First-principles data

Compound; Symmetry; Method; Softest optical mode frequency at q = 0 (negative if unstable) [cm-1]
intermetallic ScTiNi; Pnma, No. 62; DFT-PBEsol; 105.2